amorphous In-Ga-Zn oxide (In:Ga:Zn = 10:1:1), O atom (bonded to 2 In, 1 Ga and 1 Zn; 2.84 Å from the defect) at an O vacancy holding two H (charge 0; as two H on metals; the missing O was bonded to 2 In, 1 Ga and 1 Zn; nearest metals Ga at 2.2 Å, Zn at 2.2 Å, In at 2.2 Å, In at 2.3 Å and In at 3.6 Å); DFT (r2SCAN) (remark: not checked against measurements; a learned potential made the glass; with the core hole its sign may differ); initial-state O 1s core-level shift (CLS) from the mean O binding energy in the defect-free film 0.18 eV; O 1s BE shift (initial state only, same atom, defective minus pristine) 0.07 eV
a-In–Ga–Zn–O with cation ratio In:Ga:Zn = 4:1:1, O atom (bonded to 2 In, 1 Ga and 1 Zn; 2.59 Å from the defect) at interstitial H (charge +1; as a hydroxyl; nearest metals Zn at 2.2 Å, Zn at 2.3 Å, In at 2.7 Å, In at 2.7 Å and In at 2.8 Å); DFT (r2SCAN) (remark: not checked against measurements; a learned potential made the glass; includes a lasting rearrangement of the glass; without the cell's charged background, about 0.2 eV higher per unit of positive charge; with the core hole its sign may differ); initial-state O 1s core-level shift (CLS) from the mean O binding energy in the defect-free film 0.53 eV; O 1s BE shift (initial state only, same atom, defective minus pristine) 0.16 eV
a-In–Ga–Zn–O with cation ratio In:Ga:Zn = 2:1:1, O atom (bonded to 2 In and 1 Ga; 2.64 Å from the defect) at an O vacancy (charge 0; the missing O was bonded to 3 In and 1 Zn; nearest metals In at 1.8 Å, In at 2.0 Å, Zn at 2.1 Å, In at 2.6 Å and Ga at 3.3 Å); DFT (r2SCAN) (remark: not checked against measurements; a learned potential made the glass; with the core hole its sign may differ); initial-state O 1s core-level shift (CLS) from the mean O binding energy in the defect-free film 0.35 eV; O 1s BE shift (initial state only, same atom, defective minus pristine) 0.36 eV
amorphous In-Ga-Zn oxide (In:Ga:Zn = 3:1:1), O atom (bonded to 4 In; 2.83 Å from the defect) at an O vacancy holding one H (charge -1; as H on metal; the missing O was bonded to 3 In; nearest metals In at 1.8 Å, In at 2.0 Å, In at 2.5 Å, Zn at 2.6 Å and In at 3.6 Å); DFT (r2SCAN) (remark: not checked against measurements; a learned potential made the glass; metals trap two of the electrons, and in HSE06 such forms are almost never as stable as charge +1; without the cell's charged background, about 0.2 eV higher per unit of positive charge; with the core hole its sign may differ); initial-state O 1s core-level shift (CLS) from the mean O binding energy in the defect-free film 0.20 eV; O 1s BE shift (initial state only, same atom, defective minus pristine) 0.02 eV
glassy InGaZnO4, O atom (bonded to 1 In, 1 Ga and 2 Zn; 3.07 Å from the defect) at interstitial H (charge -1; as H on metal; nearest metals In at 1.9 Å, Ga at 2.0 Å, Zn at 2.6 Å, Ga at 3.1 Å and Zn at 3.4 Å); DFT (r2SCAN) (remark: not checked against measurements; a learned potential made the glass; usually not the lowest form at this charge; without the cell's charged background, about 0.2 eV higher per unit of positive charge; with the core hole its sign may differ); initial-state O 1s core-level shift (CLS) from the mean O binding energy in the defect-free film -0.08 eV; O 1s BE shift (initial state only, same atom, defective minus pristine) -0.02 eV
a-In–Ga–Zn–O with cation ratio In:Ga:Zn = 3:1:2, O atom (bonded to 1 In, 1 Ga and 2 Zn; 3.41 Å from the defect) at an O vacancy holding one H (charge +1; as H on metal; the missing O was bonded to 3 In and 1 Ga; nearest metals In at 2.0 Å, In at 2.2 Å, In at 2.3 Å, Ga at 2.8 Å and Zn at 3.2 Å); DFT (r2SCAN) (remark: not checked against measurements; a learned potential made the glass; without the cell's charged background, about 0.2 eV higher per unit of positive charge; with the core hole its sign may differ); initial-state O 1s core-level shift (CLS) from the mean O binding energy in the defect-free film 0.62 eV; O 1s BE shift (initial state only, same atom, defective minus pristine) 0.04 eV
amorphous In-Zn oxide (In:Zn = 1:3), O atom (bonded to 2 In and 2 Zn; 2.43 Å from the defect) at interstitial H (charge -1; as a hydroxyl; nearest metals Zn at 2.2 Å, Zn at 2.3 Å, In at 2.5 Å, In at 2.6 Å and In at 2.6 Å); DFT (r2SCAN) (remark: not checked against measurements; a learned potential made the glass; it may ionize in a larger cell; metals trap two of the electrons, and in HSE06 such forms are almost never as stable as charge +1; includes a lasting rearrangement of the glass; without the cell's charged background, about 0.2 eV higher per unit of positive charge; with the core hole its sign may differ); initial-state O 1s core-level shift (CLS) from the mean O binding energy in the defect-free film -0.28 eV; O 1s BE shift (initial state only, same atom, defective minus pristine) -0.65 eV
glassy In2O3, O atom (bonded to 4 In; 3.20 Å from the defect) at an O vacancy (charge +2; the missing O was bonded to 4 In; nearest metals In at 2.2 Å, In at 2.5 Å, In at 2.9 Å, In at 3.0 Å and In at 3.6 Å); DFT (r2SCAN) (remark: not checked against measurements; a learned potential made the glass; without the cell's charged background, about 0.2 eV higher per unit of positive charge; with the core hole its sign may differ); initial-state O 1s core-level shift (CLS) from the mean O binding energy in the defect-free film 0.88 eV; O 1s BE shift (initial state only, same atom, defective minus pristine) 0.34 eV
amorphous In-Ga-Zn oxide (In:Ga:Zn = 2:1:2), O atom (neighbours In at 2.11 Å (which has 6 O), In at 2.11 Å (6 O), In at 2.14 Å (5 O); 3.44 Å from the defect) at interstitial H (charge -1; as H on metal; nearest metals In at 1.9 Å, In at 2.0 Å, Zn at 3.1 Å, Zn at 3.2 Å and In at 3.3 Å); DFT (r2SCAN) (remark: not checked against measurements; a learned potential made the glass; the structure isn't a minimum in HSE06; usually not the lowest form at this charge; without the cell's charged background, about 0.2 eV higher per unit of positive charge; with the core hole its sign may differ); initial-state O 1s core-level shift (CLS) from the mean O binding energy in the defect-free film -0.44 eV; O 1s BE shift (initial state only, same atom, defective minus pristine) -0.29 eV
amorphous ternary oxide containing indium and zinc in a mole ratio of 1 to 2, O atom (bonded to 2 In and 2 Zn; 3.01 Å from the defect) at an O vacancy (charge +2; the missing O was bonded to 4 In; nearest metals In at 2.1 Å, In at 2.2 Å, In at 2.4 Å, In at 2.8 Å and Zn at 3.0 Å); DFT (r2SCAN) (remark: not checked against measurements; a learned potential made the glass; includes a lasting rearrangement of the glass; without the cell's charged background, about 0.2 eV higher per unit of positive charge; with the core hole its sign may differ); initial-state O 1s core-level shift (CLS) from the mean O binding energy in the defect-free film 0.22 eV; O 1s BE shift (initial state only, same atom, defective minus pristine) 0.33 eV
a-In–Ga–Zn–O with cation ratio In:Ga:Zn = 1:1:2, O atom (bonded to 4 In; 2.95 Å from the defect) at an O vacancy holding one H (charge -1; as H on metal; the missing O was bonded to 2 In and 2 Zn; nearest metals In at 1.7 Å, Zn at 1.9 Å, Zn at 2.0 Å, Zn at 2.6 Å and Zn at 3.3 Å); DFT (r2SCAN) (remark: not checked against measurements; a learned potential made the glass; it may ionize in a larger cell; metals trap two of the electrons, and in HSE06 such forms are almost never as stable as charge +1; includes a lasting rearrangement of the glass; without the cell's charged background, about 0.2 eV higher per unit of positive charge; with the core hole its sign may differ); initial-state O 1s core-level shift (CLS) from the mean O binding energy in the defect-free film 0.02 eV; O 1s BE shift (initial state only, same atom, defective minus pristine) -0.11 eV
amorphous ternary oxide containing gallium and zinc in a mole ratio of 1 to 2, O atom (bonded to 2 Ga and 1 Zn; 2.01 Å from the defect) at interstitial H (charge +1; as a hydroxyl; nearest metals Zn at 2.5 Å, Zn at 2.7 Å, Zn at 2.8 Å, Ga at 2.8 Å and Ga at 3.1 Å); DFT (r2SCAN) (remark: not checked against measurements; a learned potential made the glass; includes a lasting rearrangement of the glass; without the cell's charged background, about 0.2 eV higher per unit of positive charge; with the core hole its sign may differ); initial-state O 1s core-level shift (CLS) from the mean O binding energy in the defect-free film 0.18 eV; O 1s BE shift (initial state only, same atom, defective minus pristine) 0.34 eV
amorphous Ga-Zn oxide (Ga:Zn = 2:1), O atom (bonded to 2 Ga and 1 Zn; 2.64 Å from the defect) at interstitial H (charge +1; as a hydroxyl; nearest metals Ga at 2.4 Å, Zn at 2.5 Å, Ga at 2.7 Å, Ga at 2.8 Å and Zn at 2.8 Å); DFT (r2SCAN) (remark: not checked against measurements; a learned potential made the glass; without the cell's charged background, about 0.2 eV higher per unit of positive charge; with the core hole its sign may differ); initial-state O 1s core-level shift (CLS) from the mean O binding energy in the defect-free film -0.34 eV; O 1s BE shift (initial state only, same atom, defective minus pristine) 0.18 eV
amorphous In-Zn oxide (In:Zn = 1:1), O atom (bonded to 2 In and 1 Zn; 3.19 Å from the defect) at interstitial H (charge -1; as a hydroxyl; nearest metals Zn at 2.5 Å, In at 2.6 Å, In at 2.7 Å, Zn at 2.8 Å and In at 2.8 Å); DFT (r2SCAN) (remark: not checked against measurements; a learned potential made the glass; it may ionize in a larger cell; metals trap two of the electrons, and in HSE06 such forms are almost never as stable as charge +1; includes a lasting rearrangement of the glass; without the cell's charged background, about 0.2 eV higher per unit of positive charge; with the core hole its sign may differ); initial-state O 1s core-level shift (CLS) from the mean O binding energy in the defect-free film -0.54 eV; O 1s BE shift (initial state only, same atom, defective minus pristine) 0.04 eV
a-In–Ga–Zn–O with cation ratio In:Ga:Zn = 1:3:6, O atom (bonded to 1 In, 1 Ga and 2 Zn; 2.73 Å from the defect) at interstitial H (charge -1; as H on metal; nearest metals Zn at 1.7 Å, In at 1.8 Å, In at 2.7 Å, Zn at 3.3 Å and In at 3.4 Å); DFT (r2SCAN) (remark: not checked against measurements; a learned potential made the glass; usually not the lowest form at this charge; without the cell's charged background, about 0.2 eV higher per unit of positive charge; with the core hole its sign may differ); initial-state O 1s core-level shift (CLS) from the mean O binding energy in the defect-free film -0.39 eV; O 1s BE shift (initial state only, same atom, defective minus pristine) -0.01 eV
a-In–Ga–Zn–O with cation ratio In:Ga:Zn = 1:3:2, O atom (bonded to 2 Ga and 1 Zn; 2.44 Å from the defect) at interstitial H (charge +1; as a hydroxyl; nearest metals Ga at 2.4 Å, Zn at 2.5 Å, Zn at 2.8 Å, Zn at 2.9 Å and Zn at 2.9 Å); DFT (r2SCAN) (remark: not checked against measurements; a learned potential made the glass; without the cell's charged background, about 0.2 eV higher per unit of positive charge; with the core hole its sign may differ); initial-state O 1s core-level shift (CLS) from the mean O binding energy in the defect-free film 0.28 eV; O 1s BE shift (initial state only, same atom, defective minus pristine) 0.18 eV
amorphous ternary oxide containing indium and gallium in a mole ratio of 3 to 1, O atom (bonded to 3 In; 3.61 Å from the defect) at interstitial H (charge -1; as H on metal; nearest metals In at 1.8 Å, In at 2.0 Å, Ga at 2.8 Å, In at 3.0 Å and Ga at 3.1 Å); DFT (r2SCAN) (remark: not checked against measurements; a learned potential made the glass; usually not the lowest form at this charge; without the cell's charged background, about 0.2 eV higher per unit of positive charge; with the core hole its sign may differ); initial-state O 1s core-level shift (CLS) from the mean O binding energy in the defect-free film -0.55 eV; O 1s BE shift (initial state only, same atom, defective minus pristine) -0.05 eV
amorphous ternary oxide containing gallium and zinc in a mole ratio of 5 to 1, O atom (bonded to 2 Ga and 1 Zn; 3.74 Å from the defect) at interstitial H (charge -1; as a hydroxyl; nearest metals Ga at 2.3 Å, Ga at 2.4 Å, Ga at 2.4 Å, Ga at 2.9 Å and Ga at 3.0 Å); DFT (r2SCAN) (remark: not checked against measurements; a learned potential made the glass; metals trap two of the electrons, and in HSE06 such forms are almost never as stable as charge +1; without the cell's charged background, about 0.2 eV higher per unit of positive charge; with the core hole its sign may differ); initial-state O 1s core-level shift (CLS) from the mean O binding energy in the defect-free film -0.26 eV; O 1s BE shift (initial state only, same atom, defective minus pristine) -0.15 eV
a-In–Ga–Zn–O with cation ratio In:Ga:Zn = 2:3:1, O atom (bonded to 1 In and 2 Ga; 3.06 Å from the defect) at an O vacancy (charge +2; the missing O was bonded to 2 Ga and 1 Zn; nearest metals Zn at 1.6 Å, Ga at 2.4 Å, Ga at 2.7 Å, Zn at 3.5 Å and Ga at 3.5 Å); DFT (r2SCAN) (remark: not checked against measurements; a learned potential made the glass; without the cell's charged background, about 0.2 eV higher per unit of positive charge; with the core hole its sign may differ); initial-state O 1s core-level shift (CLS) from the mean O binding energy in the defect-free film 0.04 eV; O 1s BE shift (initial state only, same atom, defective minus pristine) 0.54 eV
amorphous ternary oxide containing indium and gallium in a mole ratio of 1 to 2, O atom (bonded to 1 In and 2 Ga; 3.66 Å from the defect) at an O vacancy holding one H (charge +1; as H on metal; the missing O was bonded to 1 In and 3 Ga; nearest metals Ga at 2.1 Å, Ga at 2.1 Å, In at 2.2 Å, Ga at 2.4 Å and Ga at 3.2 Å); DFT (r2SCAN) (remark: not checked against measurements; a learned potential made the glass; without the cell's charged background, about 0.2 eV higher per unit of positive charge; with the core hole its sign may differ); initial-state O 1s core-level shift (CLS) from the mean O binding energy in the defect-free film -0.48 eV; O 1s BE shift (initial state only, same atom, defective minus pristine) 0.06 eV
a-In–Ga–Zn–O with cation ratio In:Ga:Zn = 2:1:3, O atom (bonded to 2 In, 1 Ga and 1 Zn; 3.41 Å from the defect) at an O vacancy (charge 0; the missing O was bonded to 2 In and 2 Zn; nearest metals Zn at 1.6 Å, In at 1.7 Å, In at 2.4 Å, Zn at 2.4 Å and Zn at 3.7 Å); DFT (r2SCAN) (remark: not checked against measurements; a learned potential made the glass; with the core hole its sign may differ); initial-state O 1s core-level shift (CLS) from the mean O binding energy in the defect-free film -0.17 eV; O 1s BE shift (initial state only, same atom, defective minus pristine) -0.21 eV
amorphous In-Zn oxide (In:Zn = 2:1), O atom (bonded to 3 In and 1 Zn; 3.73 Å from the defect) at an O vacancy holding one H (charge +1; as H on metal; the missing O was bonded to 3 In and 1 Zn; nearest metals Zn at 2.2 Å, In at 2.2 Å, In at 2.3 Å, In at 2.3 Å and Zn at 3.4 Å); DFT (r2SCAN) (remark: not checked against measurements; a learned potential made the glass; without the cell's charged background, about 0.2 eV higher per unit of positive charge; with the core hole its sign may differ); initial-state O 1s core-level shift (CLS) from the mean O binding energy in the defect-free film 0.53 eV; O 1s BE shift (initial state only, same atom, defective minus pristine) 0.19 eV
a-In–Ga–Zn–O with cation ratio In:Ga:Zn = 1:2:1, O atom (bonded to 1 In, 2 Ga and 1 Zn; 3.08 Å from the defect) at an O vacancy (charge 0; the missing O was bonded to 2 Ga and 1 Zn; nearest metals Ga at 1.5 Å, Ga at 1.6 Å, Zn at 2.1 Å, Zn at 3.4 Å and Ga at 3.5 Å); DFT (r2SCAN) (remark: not checked against measurements; a learned potential made the glass; with the core hole its sign may differ); initial-state O 1s core-level shift (CLS) from the mean O binding energy in the defect-free film 0.41 eV; O 1s BE shift (initial state only, same atom, defective minus pristine) -0.20 eV
a-In–Ga–Zn–O with cation ratio In:Ga:Zn = 4:2:3, O atom (bonded to 2 In and 2 Zn; 3.02 Å from the defect) at an O vacancy (charge +2; the missing O was bonded to 1 In, 1 Ga and 1 Zn; nearest metals Zn at 2.1 Å, Ga at 2.4 Å, In at 2.5 Å, In at 3.0 Å and Zn at 3.0 Å); DFT (r2SCAN) (remark: not checked against measurements; a learned potential made the glass; without the cell's charged background, about 0.2 eV higher per unit of positive charge; with the core hole its sign may differ); initial-state O 1s core-level shift (CLS) from the mean O binding energy in the defect-free film -0.45 eV; O 1s BE shift (initial state only, same atom, defective minus pristine) 0.11 eV